When the reaction EtOH → OEt* + H* (by O-H scission; EtOH = ethanol) on clean C54-TiSi<sub>2</sub>(001) (1.57 nm² cell) is calculated with r2SCAN+rVV10 (remark: the slab has a lower form), the O–H separation at the saddle point for the bond that breaks is 1.30 angstrom, the minimum possible magnitude of the transition state's imaginary frequency is 1364 cm^-1 and the ZPE(TS) − ZPE(separated reactants) is -0.15 eV.
We ran r2SCAN+rVV10 on the reaction O-GaMe2* + O → O-GaMe(CH2)* + OH (hydrogen abstraction by a radical; following O-H* + GaMe3 → O-GaMe2* + CH4; the grafted Ga is bonded to one O and one OH of the surface) on α-cristobalite SiO2(101) with 4.9 single silanols per nm² (1.63 nm² cell) and found that its saddle-point distance R(O···H) of the bond formed in the reaction is 1.32 angstrom, its saddle-point distance R(C···H) of the bond broken in the reaction is 1.23 angstrom and its lower bound on the imaginary barrier frequency ω‡ is 505 cm^-1.
We ran r2SCAN+rVV10 on the reaction Hacac → acac* + H* (by O-H scission; Hacac = acetylacetone (enol)) on bare Pt(111) (1.07 nm² cell) (remark: its electronic state is in doubt) and found that its O–H separation at the saddle point for the bond that breaks is 1.35 angstrom, its minimum possible magnitude of the transition state's imaginary frequency is 459 cm^-1 and its ZPE(TS) − ZPE(separated reactants) is -0.18 eV.